Simulation summary

AlCuNBr (R3m) was studied in DFT (PBEsol), where its ρ equals 4.652 g/cm³, its mean NN distance equals 2.050 angstrom, its unit cell dimension a equals 3.445 angstrom, its cell parameter along the c axis equals 19.21 angstrom and its mean bond length between the Br site and its 3 nearest neighbours equals 2.614 angstrom.
Within HSE06@PBE, hexagonal germanium oxide is found to have a calculated direct band gap of 4.937 eV. As measured, it has a band gap of 6.6 eV (hexagonal, quartz type).
A 2D sheet of Sc₂SeTe₂ was studied in DFT-LDA, where its wavenumber of the lowest-lying optical phonon at the Brillouin zone centre (negative if imaginary) equals 56.57 cm-1.
Within DFT (PBE), TiZr₃O₈ (Amm2) (-1.5% strain applied along the [100] axis) is found to have a strain-induced change in total energy of 1.176 meV/atom and a σ (uniaxial, tension positive) of -2.141 GPa.
Within DFT (PBEsol), ZnV₄C₃ (P6₃/mmc) is found to have a formation energy of -0.5 eV/atom.
Within MACE-MPA-0 (machine-learned potential), Ga3AlSb3As (R3m) is found to have a wavenumber of the lowest-lying optical phonon at the Brillouin zone centre (negative if imaginary) of 39.06 cm-1.
GaAlP2 (R3m) was studied in DFT (PBE), where its ρ equals 3.154 g/cm³, its mean NN distance equals 2.383 angstrom, its unit cell dimension a equals 3.895 angstrom, its cell parameter along the c axis equals 19.07 angstrom and its mean bond length between the P site and its 4 nearest neighbours equals 2.385 angstrom.
alpha-tin(II) selenide (Pnma) was studied in PBE+rVV10L, where its calculated direct band gap equals 0.801 eV. In the lab, SnSe (Pnma) shows a smallest direct gap of 1.3 eV.